formula; space group; case; method; D(E) averaged from about 0.2 eV below to about 0.2 eV above E_F [states/eV per atom]
Ag3Au3O4; R-3m; [0001] axis strained by +3.6%, remaining dimensions unchanged; TASK; 0.711